Sr$_4$In$_2$Cu$_6$Sn$_3$Ge$_5$ (Fmm2) by PET-MAD-S 1.6 (machine-learned potential) -> bulk modulus 69 GPa